pristine anatase TiO2(101), ordered monolayer of the carboxylic acid C11H5F17O2 (R-COOH → RCOO* + H*, R = 1H,1H,2H,2H-perfluorodecyl, H* on a surface anion) by rev-vdW-DF2 (remark: not checked against measurements; a small difference, which magnifies errors) => reaction energy per added molecule (on going from 2.07 to 2.58 per nm², negative if favourable) -2.1 eV, reaction energy per added molecule (on going from 2.58 to 3.45 per nm², negative if favourable) -1.7 eV